α-cristobalite SiO2(101) surface with 4.9 single silanol groups per nm², band of the symmetric C-H stretch of CH3 bonded to Si (3 modes per cell) at the reacting site before the step O-SiMe3* + GaMe3 → O-GaMe2* + SiMe4 (earlier: SiMe3(NMe2) binds at O-H and loses NMe2 as HNMe2), cell area 1.6 nm²
functional: PBEsol
remark: such values missed their lab check in r2SCAN+rVV10
intensity-weighted band center in the harmonic approximation: 2945 1/cm